Calculated properties

crystal; case; functional; remark; pair interaction energy at an interatomic distance of 1.1 Å [eV]; pair interaction energy at an interatomic distance of 1.2 Å [eV]; pair interaction energy at an interatomic distance of 1.3 Å [eV]; pair interaction energy at an interatomic distance of 1.4 Å [eV]; pair interaction energy at an interatomic distance of 1.5 Å [eV]; pair interaction energy at an interatomic distance of 1.6 Å [eV]
an isolated pair of neutral Ne and Sr atoms; lowest electronic state found, relative to the separate atoms; scalar-relativistic MP2; not checked against measurements; 47.39; 32.87; 22.74; 15.60; 10.62; 7.184